compound & symmetry & case & functional & remark & Huang–Rhys factor S for relaxation in charge state +1 from the geometry of charge state 0 \\
\hline
α-quartz SiO$_2$ & P3$_2$21 & interstitial F paired with Hf replacing Si, net spin 0 μB at charge +1 and 1 μB at charge 0, in a metastable form at charge +1 & HSE06 & the same atoms are lower as another defect; one vibration describes it poorly; from an extrapolated curve; such values missed their lab check & 44 \\